formula	space group	case	method	result
FeO3	I222	(001) surface	r2SCAN+U	surface energy per unit area 0.7 J m⁻²
YCoIn2	C2/m	-	DFT-r2SCAN	formation energy from the elements -0.4 eV per atom
orthorhombic ThTcCo	Imma, no. 74	temperature: 1200	PET-OMat, by classical dynamics	average linear CTE (300–1200 K, MD with a universal MLIP) 11.9 ×10⁻⁶ K⁻¹
hexagonal Mn4GaGe	P-6m2, no. 187	(11-24)-oriented surface	DFT-r2SCAN	WF 4.2 eV
orthorhombic CeYPaO6	Cmmm, no. 65	-	DFT-r2SCAN	magnetization M 0.0 Bohr magnetons per atom
monoclinic CuMgCoO3	Cm, no. 8	-	r2SCAN+U	formation energy from the elements -1.7 eV per atom
monoclinic Bi4Fe2O9	C2, no. 5	-	DFT-HSE06	calculated smallest direct band-gap energy E_g,dir 2.91 eV
rhombohedral Ti4Nb2Mn6In	R-3m, no. 166	-	DFT-r2SCAN	calculated bandgap 0.0 eV
cubic CuFeRh4O8	F-43m, no. 216	-	DFT-HSE06	calculated smallest direct band-gap energy E_g,dir 1.65 eV; mass density 7.13 g/cm³; E_compound − E_competing phases 13 meV per atom
orthorhombic Ca3SiSe5	Pnma, no. 62	-	DFT-r2SCAN	magnetization M 0.0 Bohr magnetons per atom
trigonal Cu3FeGaRh3O9	P3m1, no. 156	-	DFT-HSE06	calculated bandgap 1.7 eV
orthorhombic calcium selenate	Pbcn, no. 60	-	DFT-r2SCAN	bulk modulus B 104 GPa